## a-InGaZnO (In:Ga:Zn = 1:1:4) with one O atom replaced by F, O site originally coordinated by Ga (1.84 Å), Zn (1.92 Å) and In (2.17 Å)
HISS results
remark: a learned potential made the glass; not checked against measurements; one site in one model
transition level below conduction band (+1/-1): -0.41 eV

## Σ65 (11 3 0)[001] symmetric tilt grain boundary in bcc Ta
r2SCAN meta-GGA results
remark: not checked against measurements
work of separation to the crystal's plain, relaxed faces: 3.99 J/m²
work of cleaving the perfect crystal on the boundary's planes: 5.52 J/m²

## hexagonal molybdenum monophosphide [P-6m2], solute Cu atoms, rich limits from the elemental reference phases or the onset of spontaneous vacancy formation, neglecting secondary compound phases
PBEsol on r2SCAN geometries results
remark: the same calculation in r2SCAN missed its lab check
equilibrium activation energy of diffusion by P vacancies, from its most stable site (Mo-rich): 3.62 eV
equilibrium activation energy of diffusion by P vacancies, from its most stable site (P-rich): 6.86 eV

## amorphous In-Ga-Zn oxide (In:Ga:Zn = 5:1:3), Zn atom (bonded to 4 O at 1.91 to 2.21 Å), defect-free, quenched sample 1
r2SCAN with semicore states results
remark: such values missed their lab check; a learned potential made the glass
quadrupole coupling C_Q of ⁶⁷Zn: -27.5 MHz

## 4H-carborundum [P63mc], B in an interstitial position (B_i), 4H polytype, charge 0, spin 1/2, about Cs symmetry, nucleus: Si with 3 C at 1.86 to 1.89 Å and 1 B at 1.90 Å, 2.57 Å from the atom with the most spin
r2SCAN on HSE06 geometries results
remark: this charge is never the stable one
net spin on the atom (in its Voronoi cell): 0.065 electrons

## elementary step Al(N(CH3)2)3* + RuCl4* → Al(N(CH3)2)3Cl* + RuCl3* over RuAl(100) with Al termination
harmonic transition-state theory on optB88-vdW//rev-vdW-DF2 results
remark: the same calculation in rev-vdW-DF2 missed its lab check on barriers; the barrier may be too low, as DFT didn't follow the whole path; a lower minimum lies just before the saddle; only an estimate, as no saddle converged
log10 of the forward rate constant in s⁻¹ (200 °C, per site at unit coverages): 10.4
log10 of the forward rate constant in s⁻¹ (300 °C, per site at unit coverages): 10.9
log10 of the forward rate constant in s⁻¹ (400 °C, per site at unit coverages): 11.3

## bare monoclinic WO3(001), ordered monolayer of the thiol C2H6S (R-SH → RS* + H*, R = ethyl, H* on a surface anion)
rev-vdW-DF2 results
remark: not checked against measurements; a small difference, which magnifies errors; at one density or more, protons moved, so the layer isn't quite the equation's product
reaction energy per added molecule (on going from 1.84 to 3.69 per nm², negative if favourable): -1.1 eV

## Ta(N(CH3)2)2 adsorbed on N-terminated ε-TaN(10-11)
rev-vdW-DF2 results
remark: this method missed its lab check
formation energy (against Ta(s), CH4(g), NH3(g) and H2(g)): 1.15 eV

## cubic zinc(II) sulfide [F-43m], coherent twin interface on the (111) plane, rotation twin, 3% compression along the plane normal, enthalpy at that constant normal stress
r2SCAN meta-GGA results
remark: not checked against measurements
fault energy: 10.6 mJ/m²

## Ta(NtBu)(NEt2)3 adsorbed on bare Mo(110), coverage 0.65 per nm², intact
rev-vdW-DF2 results
remark: the same calculation in r2SCAN+rVV10 missed its lab check
adsorption energy (negative if bound): -3.01 eV

## Ru vacancy in a stack of amorphous SiO2 between Ru(0001) electrodes with 1.1 more O per nm², in the electrode, 4.2 Å from interface 1, coordinated by 12 Ru, 10.5×10¹³ cm⁻²
r2SCAN meta-GGA results
remark: one site in one model; not checked against measurements
formation energy at the electrode's Fermi level (against hcp Ru): 2.75 eV

## the aqueous cleavage of the Sc-N bond of Sc(OH)2(H2O)-NHSc(OH)2(H2O) (a cluster model of ScN) by H3PO4, 3 further explicit waters, etchant at 1 mol/L, a path on which the metal first binds the new group
ωB97M-V/SMD//B3LYP-D4 results
remark: this method missed its lab check; includes the metal's uptake of water; the metal may hold too few waters; forms with a further bridge, which can be much lower, were left out
Gibbs energy of the reactant complex relative to the separated reactants (25 °C): -98.4 kJ/mol
Gibbs energy of the first transition state relative to the separated reactants (Sc-O forms, 25 °C): -91.7 kJ/mol
Gibbs energy of the first intermediate relative to the separated reactants (with the bond whole and a new group other than water on the metal, 25 °C): -138.1 kJ/mol
Gibbs energy of the second transition state relative to the separated reactants (Sc-O forms, 25 °C): -98.9 kJ/mol
Gibbs energy of the second intermediate relative to the separated reactants (with the bond whole and a new group other than water on the metal, 25 °C): -138.2 kJ/mol
Gibbs energy of the product complex relative to the separated reactants (25 °C): -191.3 kJ/mol

## monoclinic hafnium zirconate [Pc], Pt incorporated on the Hf sublattice (Pt_Hf), total magnetization (μB): 1 for q = -1, 0 for q = -2, metastable minimum for q = -1
HISS results
remark: the host also self-traps holes; from an extrapolated curve; such barriers missed their lab check, and real ones can be far lower
classical capture barrier from the configuration-coordinate curves (hole capture at charge -2): 0.57 eV

## monoclinic ScAl7N8 [Cm], Ba incorporated on the Sc sublattice (Ba_Sc), ordered alloy
r2SCAN with HSE06 band edges + a polaron self-interaction correction results
remark: the host's gap may be too narrow; this method missed its lab check
transition level above valence band (0/-1): 2.16 eV
transition level below conduction band (0/-1): 3.19 eV

## ZnEt2 adsorbed on diamond(100)-(2×1), with one H on each dimer atom, molecularly adsorbed at 0.99 per nm²
rev-vdW-DF2//r2SCAN+rVV10 results
remark: not checked against measurements
adsorption energy (negative if bound): -0.42 eV

## bare a-InGaZnO4 surface, surface Ga atom (bonded to 3 O, and to F of the adsorbate; 1.7 Å below the adsorbate-free surface's top heavy atom; one of 2 alike) beside reacted NF3 (split into NO (with O from the slab, on O), F (on In and Zn) and 2 × F (on Ga)), 0.86 nm⁻² coverage
r2SCAN+rVV10 results
remark: one small patch, and a learned potential made the glass; other products may be lower
shortest bond length Ga-O: 1.80 Å
longest bond length Ga-O: 1.85 Å
bond length Ga-F (to the adsorbate): 1.86 Å

## gaseous MoO2Cl(OMe), name: chloro(methoxo)dioxomolybdenum
ωB97X-D3(BJ) results
largest O-Mo-O angle: 110 degrees

## SiO2 on the {0001} faces of 4H-SiC, added C atom (bonded to 1 C at 1.31 Å and 2 Si at 1.79 to 1.92 Å; 4.3 Å into the 4H-SiC from the interface at the Si face (0001) of 4H-SiC) at interstitial C (charge +1; spin moment 1 μB; 4.3 Å into the 4H-SiC from the interface at the Si face (0001) of 4H-SiC) in a stack
HSE06 hybrid DFT results
remark: one small model of the interface
intrinsic-atomic-orbital (IAO) charge of C (ground state): -0.53 e

## a-SiO2 (4.1 OH/nm²), bis(ethylcyclopentadienyl)ruthenium adsorbed on a full inhibitor layer of tris(dimethylamino)(methyl)silane (bound by SiMe(NMe2)3 + H* → SiC5H15N2* + C2H7N; 1.4 per nm²), less one molecule per cell,, 1.45 nm² supercell
transition-state theory on optB88-vdW//r2SCAN+rVV10 results
remark: not checked against measurements; one patch of a glass that a learned potential made; the slab has a lower form; with estimated vibrations
Arrhenius activation energy of molecular desorption (250 °C): 1.34 eV
log10 of the rate constant of molecular desorption in s⁻¹ (150 °C): 2.3
log10 of the rate constant of molecular desorption in s⁻¹ (250 °C): 5.4
log10 of the rate constant of molecular desorption in s⁻¹ (350 °C): 7.4

## bare C54-TiSi2(001) vs. a-SiO2 (4.1 OH/nm²), initial uptake of tricarbonyl(trimethylenemethane)ruthenium after the inhibitor acetylacetone (enol) (100 Pa; a full layer wherever it stays), precursor partial pressure 10 Pa
transition-state theory on optB88-vdW//r2SCAN+rVV10 (no better than guessing on published processes) results
remark: r2SCAN+rVV10 missed its lab check on sticking probabilities; first steps on ideal surfaces, not a film's selectivity; one patch of a glass that a learned potential made; the limits are for a further step that takes 1 s or no time; the reference surface relaxed to a lower form; the slab has a lower form; this approach missed its lab check on selectivity; uptake on TiSi2(001) is rough
lower limit of log10 of the uptake rate on TiSi2(001) over that on SiO2 (150 °C): -25.9
lower limit of log10 of the uptake rate on TiSi2(001) over that on SiO2 (250 °C): -21.2
lower limit of log10 of the uptake rate on TiSi2(001) over that on SiO2 (350 °C): -17.9
upper limit of log10 of the uptake rate on TiSi2(001) over that on SiO2 (150 °C): -24.5
upper limit of log10 of the uptake rate on TiSi2(001) over that on SiO2 (250 °C): -17.9
upper limit of log10 of the uptake rate on TiSi2(001) over that on SiO2 (350 °C): -14.0

## Co(CH3NC(CH3)NCH2)* dissociating to Co* + CH3NC(CH3)NCH2* on CoSi(100) terminated by both Co and Si
harmonic transition-state theory on RPBE//rev-vdW-DF2 results
log10 of the forward rate constant in s⁻¹ (200 °C): 4.4
log10 of the forward rate constant in s⁻¹ (300 °C): 5.7
log10 of the forward rate constant in s⁻¹ (400 °C): 6.6
log10 of the backward rate constant in s⁻¹ (300 °C, per site at unit coverages): 7.2

## wurtzite gallium(III) nitride [P63mc], O incorporated on the N sublattice (O_N), charge +1, atom: N with 4 Ga at 1.92 to 1.96 Å, 3.2 Å from the defect
PBEsol ΔSCF on r2SCAN geometries results
remark: such values missed their lab check
core-level N 1s binding-energy shift (relative to the perfect crystal): 0.48 eV

## SiClOCH(CH2N(CH3)2)(CH3)* → dmap* + SiCl* on Si-terminated NiSi2(111), dmap: 1-dimethylamino-2-propoxide
RPBE//rev-vdW-DF2 results
activation barrier from the adsorbed reactant: 0.15 eV

## cubic magnesia [Fm-3m], Co incorporated on the Mg sublattice (Co_Mg), charge state 0, 3 unpaired spins, defect concentration 1e20 cm⁻³
HSE06 (partly with r2SCAN force constants) + T-matrix and Boltzmann transport results
remark: the same calculation in r2SCAN missed its lab check; leaves out scattering by the defect's spin or reorientation
mean phonon-defect scattering rate from the force-constant change alone (2 THz): 0.038 ns⁻¹
mean phonon-defect scattering rate from the force-constant change alone (3 THz): 0.19 ns⁻¹
mean phonon-defect scattering rate from the force-constant change alone (4 THz): 0.63 ns⁻¹
mean phonon-defect scattering rate from the force-constant change alone (6 THz): 3.6 ns⁻¹
mean phonon-defect scattering rate from the force-constant change alone (8 THz): 20 ns⁻¹
mean phonon-defect scattering rate from the force-constant change alone (12 THz): 32 ns⁻¹